Me2BCl at 100 °C | B3LYP-D3(BJ) | ΔE of reaction on oxide: -0.49 eV